{"formula": "gas-phase dissociative electron attachment e⁻ + RuMeCl3 → RuCl3 + CH3⁻", "xc": "CCSD(T)//ωB97X-D3(BJ)", "remark": "not checked against measurements; some of this molecule's thresholds have a large triples correction; a ground state's spin is unsure", "thermochemical onset at 0 K [eV]": 2.01}
{"formula": "interstitial O near the a-SiO2/a-InGaZnO4 interface", "case": "3.0 Å into the amorphous InGaZnO4 from interface 2, bonded to 1 In + 1 O at charge +1, bonded to 3 In at charge -2", "xc": "HSE06", "remark": "one site in one model; a metastable level; not converged with the cell's size; its depth differs with its charge; this method missed its lab check; includes rebonding", "optical (vertical) transition level ε_opt(-1→-2) with respect to the valence band maximum of amorphous InGaZnO4 [eV]": 3.86, "relaxation energy after the vertical transition from charge -1 to -2 [eV]": 2.35, "optical (vertical) transition level ε_opt(-2→-1) with respect to the valence band maximum of amorphous InGaZnO4 [eV]": 0.13, "relaxation energy after the vertical transition from charge -2 to -1 [eV]": 1.38, "ΔQ (-1/-2) [amu^½ Å]": 17.5}